Simulation summary

## hcp Ru(0001) dosed at random with Ti to 7.9 atoms/nm² and then annealed, mean over 2 configurations, 101 Å² surface unit cell
DFT-r2SCAN results
remark: the added atoms have clustered; the samples are probably one ordered structure
avg. Ru-Ti bond length, deposit–substrate: 2.63 angstrom